compound; space group; functional; mean atomic volume [A^3/atom]
ordered PbS0.5Se0.5; R-3m; SevenNet-0 (machine-learned potential); 28.6